DFT results

Calculations on KIrHCl6 (P1) with r2SCAN+rVV10 shifted to the HSE06 gap yield a calculated onset above band gap of 0.34 eV, an onset of direct absorption at 10 per μm of 1.94 eV, a direct absorption at 589 nm of 25 per μm and an efficiency of an ideal solar cell 0.5 μm thick by direct absorption of 22.3 %. Calculations on Lu4N2S3 (C2/m) with r2SCAN shifted to the HSE06 gap yield a calculated onset above band gap of 0.96 eV, an onset of direct absorption at 10 per μm of 3.66 eV, a direct absorption at 589 nm of 0.00 per μm and an efficiency of an ideal solar cell 0.5 μm thick by direct absorption of 3.6 %. With r2SCAN+rVV10 shifted to the HSE06 gap, we obtain for ZnSeBr (P2/m) a calculated onset above band gap of 0.27 eV, an onset of direct absorption at 10 per μm of 4.53 eV, a direct absorption at 589 nm of 0.00 per μm and an efficiency of an ideal solar cell 0.5 μm thick by direct absorption of 6.0 %. With r2SCAN+rVV10 shifted to the HSE06 gap, we obtain for K7O2I2Br (I4/mmm) a calculated onset above band gap of 0.16 eV, an onset of direct absorption at 10 per μm of 5.16 eV, a direct absorption at 589 nm of 0.00 per μm and an efficiency of an ideal solar cell 0.5 μm thick by direct absorption of 10.7 %. Calculations on Na3Bi2ScSe6 (C2/m) with r2SCAN shifted to the HSE06 gap with spin–orbit coupling yield a calculated onset above band gap of 0.31 eV, an onset of direct absorption at 10 per μm of 2.05 eV, a direct absorption at 589 nm of 18 per μm and an efficiency of an ideal solar cell 0.5 μm thick by direct absorption of 19.6 %. Calculations on C6H6N4O4 (P-1) with r2SCAN+rVV10 shifted to the HSE06 gap yield a calculated onset above band gap of 0.02 eV, an onset of direct absorption at 10 per μm of 2.56 eV, a direct absorption at 589 nm of 0.00 per μm and an efficiency of an ideal solar cell 0.5 μm thick by direct absorption of 14.5 %. With r2SCAN+rVV10 shifted to the HSE06 gap, we obtain for Hg(PF6)I (P1) a calculated onset above band gap of 0.60 eV, an onset of direct absorption at 10 per μm of 3.49 eV, a direct absorption at 589 nm of 0.00 per μm and an efficiency of an ideal solar cell 0.5 μm thick by direct absorption of 1.9 %. With r2SCAN shifted to the HSE06 gap, we obtain for Ca7SnN6 (Ibam) a calculated onset above band gap of 0.28 eV, an onset of direct absorption at 10 per μm of 3.29 eV, a direct absorption at 589 nm of 0.00 per μm and an efficiency of an ideal solar cell 0.5 μm thick by direct absorption of 14.3 %. Calculations on magnesium indium sulfide (P4122) with r2SCAN shifted to the HSE06 gap yield a calculated onset above band gap of 0.22 eV, an onset of direct absorption at 10 per μm of 3.38 eV, a direct absorption at 589 nm of 0.00 per μm and an efficiency of an ideal solar cell 0.5 μm thick by direct absorption of 15.2 %. Calculations on Ba2HgS5 (Pnma) with r2SCAN+rVV10 shifted to the HSE06 gap yield a calculated onset above band gap of 0.15 eV, an onset of direct absorption at 10 per μm of 4.09 eV, a direct absorption at 589 nm of 0.00 per μm and an efficiency of an ideal solar cell 0.5 μm thick by direct absorption of 6.2 %. With r2SCAN+rVV10 shifted to the HSE06 gap, we obtain for LiTlPuCl6 (P-31c) a calculated onset above band gap of 0.20 eV, an onset of direct absorption at 10 per μm of 4.48 eV, a direct absorption at 589 nm of 3.2 per μm and an efficiency of an ideal solar cell 0.5 μm thick by direct absorption of 19.1 %. Calculations on Ag3SbCl8 (C222) with r2SCAN+rVV10 shifted to the HSE06 gap yield a calculated onset above band gap of 0.09 eV, an onset of direct absorption at 10 per μm of 1.90 eV, a direct absorption at 589 nm of 9.1 per μm and an efficiency of an ideal solar cell 0.5 μm thick by direct absorption of 26.9 %. Calculations on PtSe2 (R-3m) with r2SCAN+rVV10 shifted to the HSE06 gap yield a calculated onset above band gap of 0.58 eV, an onset of direct absorption at 10 per μm of 1.84 eV, a direct absorption at 589 nm of 35 per μm and an efficiency of an ideal solar cell 0.5 μm thick by direct absorption of 15.3 %. With r2SCAN+rVV10 shifted to the HSE06 gap, we obtain for Ba2LaUS6 (P21/c) a calculated onset above band gap of 0.60 eV, an onset of direct absorption at 10 per μm of 3.44 eV, a direct absorption at 589 nm of 0.00 per μm and an efficiency of an ideal solar cell 0.5 μm thick by direct absorption of 2.2 %. With r2SCAN shifted to the HSE06 gap, we obtain for Y4MnS7 (Cm) a calculated onset above band gap of 0.79 eV, an onset of direct absorption at 10 per μm of 3.59 eV, a direct absorption at 589 nm of 0.39 per μm and an efficiency of an ideal solar cell 0.5 μm thick by direct absorption of 11.5 %. Calculations on rhombohedral zinc indium sulfide (R3m) with r2SCAN+rVV10 shifted to the HSE06 gap yield a calculated onset above band gap of 0.61 eV, an onset of direct absorption at 10 per μm of 2.64 eV, a direct absorption at 589 nm of 3.5 per μm and an efficiency of an ideal solar cell 0.5 μm thick by direct absorption of 24.6 %. With r2SCAN shifted to the HSE06 gap with spin–orbit coupling, we obtain for ordered Cs2Mg0.5Cd0.5Pb (C2/m) a calculated onset above band gap of 0.36 eV, an onset of direct absorption at 10 per μm of 1.17 eV, a direct absorption at 589 nm of 51 per μm and an efficiency of an ideal solar cell 0.5 μm thick by direct absorption of 7.2 %. With r2SCAN+rVV10 shifted to the HSE06 gap, we obtain for RbEuAsS3 (P21/c) a calculated onset above band gap of 0.02 eV, an onset of direct absorption at 10 per μm of 2.23 eV, a direct absorption at 589 nm of 2.0 per μm and an efficiency of an ideal solar cell 0.5 μm thick by direct absorption of 20.6 %. Calculations on CeGdCl3 (C2/m) with r2SCAN+U shifted to the HSE06 gap yield a calculated onset above band gap of 0.07 eV, an onset of direct absorption at 10 per μm of 1.28 eV, a direct absorption at 589 nm of 23 per μm and an efficiency of an ideal solar cell 0.5 μm thick by direct absorption of 29.8 %. With r2SCAN shifted to the HSE06 gap with spin–orbit coupling, we obtain for Ca6PoSe5 (C2/m) a calculated onset above band gap of 0.57 eV, an onset of direct absorption at 10 per μm of 3.77 eV, a direct absorption at 589 nm of 0.00 per μm and an efficiency of an ideal solar cell 0.5 μm thick by direct absorption of 5.4 %. Calculations on K3Tl2InO6 (C2/m) with r2SCAN shifted to the HSE06 gap yield a calculated onset above band gap of 0.59 eV, an onset of direct absorption at 10 per μm of 3.56 eV, a direct absorption at 589 nm of 0.00 per μm and an efficiency of an ideal solar cell 0.5 μm thick by direct absorption of 5.3 %. Calculations on Sr2ScRuO6 (C2/m) with r2SCAN shifted to the HSE06 gap yield a calculated onset above band gap of 0.81 eV, an onset of direct absorption at 10 per μm of 2.97 eV, a direct absorption at 589 nm of 0.00 per μm and an efficiency of an ideal solar cell 0.5 μm thick by direct absorption of 6.2 %. With r2SCAN shifted to the HSE06 gap, we obtain for Tl2Ag2PtO6 (C2/m) a calculated onset above band gap of 0.68 eV, an onset of direct absorption at 10 per μm of 3.08 eV, a direct absorption at 589 nm of 1.2 per μm and an efficiency of an ideal solar cell 0.5 μm thick by direct absorption of 14.8 %. Calculations on Ag2HfS3 (Cmce) with r2SCAN shifted to the HSE06 gap yield a calculated onset above band gap of 0.36 eV, an onset of direct absorption at 10 per μm of 2.58 eV, a direct absorption at 589 nm of 0.00 per μm and an efficiency of an ideal solar cell 0.5 μm thick by direct absorption of 13.2 %.